La/V co-substituted Pca2₁ ZrO2 (La on 3.12% of cation sites, V on 3.12% of cation sites), zero pressure, one Zr30LaVO64 SQS by r²SCAN+rVV10 => average QTAIM atomic charge of La 2.15 e, average QTAIM atomic charge of Zr 2.69 e, average QTAIM atomic charge of V 2.36 e, average QTAIM atomic charge of O -1.33 e
La/Nb co-substituted Pca2₁ ZrO2 (La on 6.25% of cation sites, Nb on 6.25% of cation sites), on a (001) polar-phase template at +2% epitaxial strain, in its own energetically favored orientation, one Zr28La2Nb2O64 quasirandom configuration by r²SCAN+rVV10 => average QTAIM atomic charge of La 2.16 e, average QTAIM atomic charge of Zr 2.69 e, average QTAIM atomic charge of Nb 2.86 e, average QTAIM atomic charge of O -1.33 e